[PBEsol] Zn diffusion along the Σ3(111)[1-10] symmetric tilt GB in fcc Rh (remark: the same calculation in r2SCAN missed its lab check): vacancy-mediated migration barrier of substitutional Zn on Rh sites along [1-10], as an Zn–vacancy pair = 1.70 eV, vacancy-mediated migration barrier of substitutional Zn on Rh sites along [11-2], as an Zn–vacancy pair = 1.70 eV